Calculated properties

When Na3LiMo2O8·6H2O (R3c) is calculated with r2SCAN meta-GGA, the hole effective mass m_h* in the (001) plane is 35 m_e and the c-axis hole effective mass is 46 m_e.
We ran r2SCAN meta-GGA on Cu2S2O7 (C2/c) and found that its hole effective mass at 9° from the c axis is 4.2 m_e, its m_h at 9° to the (100) plane normal is 9.0 m_e and its hole effective mass along the b axis is 12 m_e.